formula & symmetry & method & result \\
\hline
Y₃MgIn₃Te₈ & R-3m, #166 & r2SCAN+rVV10 & resistivity times mean free path along worst axis 44.6 ×10⁻¹⁶ Ω m² \\
ε-Fe₂C & P-31m, #162 & r²SCAN & resistivity times mean free path along worst axis 13.8 ×10⁻¹⁶ Ω m²; spin polarisation of current -28 % \\
PtCu₂Zn & Pmmn, #59 & r²SCAN & resistivity times mean free path along worst axis 10.4 ×10⁻¹⁶ Ω m² \\
Co₆Al₅Ge & Cmmm, #65 & r²SCAN & resistivity times mean free path along worst axis 19.8 ×10⁻¹⁶ Ω m² \\
La₇Sn₃N₂ & Cmmm, #65 & r²SCAN & resistivity times mean free path along worst axis 37.4 ×10⁻¹⁶ Ω m² \\
HfMnSb₂ & P-3m1, #164 & r²SCAN & resistivity times mean free path along worst axis 19.2 ×10⁻¹⁶ Ω m²; spin polarisation of current 30 % \\
LaAgZn₃ & Cmcm, #63 & r²SCAN & resistivity times mean free path along worst axis 20.8 ×10⁻¹⁶ Ω m² \\
YSc₂Rh & Pnma, #62 & r²SCAN & resistivity times mean free path along worst axis 31.6 ×10⁻¹⁶ Ω m²; spin polarisation of current -5 % \\
BaSrRu₂Ge₂ & P4mm, #99 & r²SCAN & resistivity times mean free path along worst axis 65.7 ×10⁻¹⁶ Ω m² \\
FeNi₂Pd₈ & C2/m, #12 & r²SCAN & resistivity times mean free path along worst axis 16.3 ×10⁻¹⁶ Ω m²; spin polarisation of current 58 % \\
La₂CoRhN & P4/mmm, #123 & r²SCAN & resistivity times mean free path along worst axis 45.5 ×10⁻¹⁶ Ω m² \\
CaAu₂SnGe & P4/nmm, #129 & r²SCAN & resistivity times mean free path along worst axis 14.5 ×10⁻¹⁶ Ω m² \\
YMgRh₄Sb₂ & R-3m, #166 & r²SCAN & resistivity times mean free path along worst axis 16.6 ×10⁻¹⁶ Ω m² \\
Cs₂AgMnSe₄ & Fddd, #70 & r2SCAN+rVV10 & resistivity times mean free path along worst axis 862 ×10⁻¹⁶ Ω m²; spin polarisation of current 99 % \\
Ag₆CrF₁₂ & R-3, #148 & r²SCAN & resistivity times mean free path along worst axis 385 ×10⁻¹⁶ Ω m²; spin polarisation of current 100 % \\
Cu₂Au₃Zn & Cmmm, #65 & r²SCAN & resistivity times mean free path along worst axis 8.81 ×10⁻¹⁶ Ω m² \\
Ti₂RhIr & Cmcm, #63 & r²SCAN & resistivity times mean free path along worst axis 80.3 ×10⁻¹⁶ Ω m² \\
LaSn₅ & Immm, #71 & r²SCAN & resistivity times mean free path along worst axis 21.6 ×10⁻¹⁶ Ω m² \\
FeIrAs₄ & P2/m, #10 & r²SCAN & resistivity times mean free path along worst axis 248 ×10⁻¹⁶ Ω m² \\
ScMg₃Cu₈ & R3m, #160 & r²SCAN & resistivity times mean free path along worst axis 12.0 ×10⁻¹⁶ Ω m² \\
Ca₅Zn₄ & C2/m, #12 & r²SCAN & resistivity times mean free path along worst axis 37.2 ×10⁻¹⁶ Ω m² \\
Y₂Zr₃Rh₂ & C2/m, #12 & r²SCAN & resistivity times mean free path along worst axis 28.5 ×10⁻¹⁶ Ω m² \\
Mg₂Rh₃Al₅ & C2/c, #15 & r²SCAN & resistivity times mean free path along worst axis 30.5 ×10⁻¹⁶ Ω m² \\
Ru₂GeP & P2₁/c, #14 & r²SCAN & resistivity times mean free path along worst axis 57.8 ×10⁻¹⁶ Ω m² \\